First-principles data

According to PBE, a 2D form of gallium(II) telluride (GaTe) (uniaxial strain of +1.5% in the sheet plane, transverse to the shortest primitive vector) has an E_vac − E_CBM of 3.94 eV.
At the rev-vdW-DF2 level, VSnPtSe6 (space group P3m1, #156) (uniaxial [11-20] strain of +0.5%) shows a density of states within about 0.2 eV of the Fermi energy of 0.370 states/eV per atom, a spin polarisation near the Fermi level of 70.38 %, a maximum local spin moment of 1.428 μ_B, a strain energy of 0.139 meV per atom and an axial stress under uniaxial loading (tensile positive) of 0.377 GPa.